{"compound": "C-doped Mo Σ5(310) GB (2 dopant atoms)", "method": "PBE", "grain boundary energy [J/m²]": -0.653, "solute embrittlement potency (EP) [eV per solute]": 0.066, "grain boundary expansion [Å]": 0.428}
{"compound": "In2O3: In2O3 with 1 F and 2 H added, structure eabee0", "method": "PBEsol", "E_rel (start = 0) [eV]": -0.38}
{"compound": "(2 0 -1)-oriented Sr2Ir2Al surface", "space_group": "C2/c, monoclinic", "method": "PBE", "surface formation energy [J/m²]": 0.92}
{"compound": "RbKLiP", "space_group": "P-3m1, trigonal", "method": "r²SCAN+rVV10", "ρ [g/cm^3]": 2.34, "energy relative to competing phases [meV atom⁻¹]": 65, "E_coh per atom [eV atom⁻¹]": 2.17}